{"formula": "Sn3GeSi2N8", "sg": "Pm", "xc": "DFT-PBE", "unit cell dimension a [Å]": 8.218, "b-axis lattice constant [Å]": 3.201, "unit-cell parameter c [Å]": 8.343, "crystallographic density Dx [g/cm3]": 5.123, "mean distance to the closest neighbouring atom [Å]": 1.855, "β (conventional cell) [deg]": 118.1}
{"formula": "CoFeSi4", "sg": "R-3m", "case": "+1.2% equibiaxial strain in (0001)", "xc": "DFT-PBEsol", "unit cell dimension a [Å]": 3.825, "unit-cell parameter c [Å]": 18.27, "crystallographic density Dx [g/cm3]": 4.887, "mean distance to the closest neighbouring atom [Å]": 2.315, "minimum distance from Si to its nearest neighbors [Å]": 2.314, "distance from Si to its farthest first-shell neighbor [Å]": 2.326}